Calculated properties

Heusler ScCu2Al, (110) face, 8.7 Å thick film by rVV10 => workfunction 4.07 eV
SrNb5O8 in #83 by MS1 => N(E) within ~0.4 eV of EF 0.166 states/eV per atom
MgYAl4 in P-3m1 by GGA-PBEsol => formation energy -0.28 eV per atom
BaTiH4 in #166, V_Ba^{×}, 42-atom simulation cell, with respect to the elemental phases by SevenNet-0 (machine-learned potential) (remark: doubtful: the cells may differ in a second way, such as a distortion that only some of them made, so their differences needn't come from the stated change) => formation energy -1.67 eV